DFT results

Na2Ga3N3 (P3m1) was studied in r2SCAN, where its formation energy from the elements equals -0.40 eV atom⁻¹.
CaInBr3 (Cmcm) was studied in r2SCAN, where its formation energy from the elements equals -1.70 eV atom⁻¹.
Within PBE, Sr6O3N2 (C2/m) is found to have a formation energy from the elements of -1.66 eV atom⁻¹.
Within r2SCAN, Rh3InSnTe2 (R-3m) is found to have a formation energy from the elements of -0.32 eV atom⁻¹.
TiO2 (Fd-3m) was studied in r2SCAN, where its formation energy from the elements equals -3.19 eV atom⁻¹. Measurements on TiO2 (rutile, P42/mnm) find a formation enthalpy of -944.6 kJ/mol, or -3.2633 eV/atom (298.15 K).
Within HSE06, beta-GaAlO3 is found to have a formation energy from the elements of -2.56 eV atom⁻¹.
BaPbF6 (Cmme) was studied in r2SCAN+rVV10, where its formation energy from the elements equals -2.99 eV atom⁻¹.
Within r2SCAN, NiSbAs (Cc) is found to have a formation energy from the elements of -0.09 eV atom⁻¹.